Calculated properties

PW91 run on B2 CdCa finished: mean density of states in a window of roughly ±0.2 eV centred on EF = 0.672 states/eV per atom
DFT-PBE run on PbSiC2 (R3m), (0001) plane strained biaxially by -1% finished: calculated electronic band gap = 0.44 eV
DFT-PBE run on OsVGe (Cm) finished: largest single-site spin moment (m_max) = 1.330 μB
PBE+D3(BJ) run on AlAgSi2N4 (I-4) finished: mh* (harmonic average over directions) = 1.030 m_0
DFT-PBEsol run on ordered In0.8Al0.2P (R3m) finished: V/N = 24.4 Å³/atom
DFT-PBE run on MoO2Br2, sheet finished: cell parameter a = 3.978 Å, length of lattice vector b = 7.766 Å, mean distance to the closest neighbouring atom = 2.032 Å, thickness between the outermost atoms = 4.839 Å, smallest first-neighbour distance of molybdenum = 1.733 Å
GLLB-SC run on PbGeCSe (R3m), at 2 GPa finished: mh* (harmonic average over directions) = 0.479 m_0
GFN1-xTB (tight binding) run on CuPt-ordered GaP0.5As0.5 finished: V/N = 23.2 Å³/atom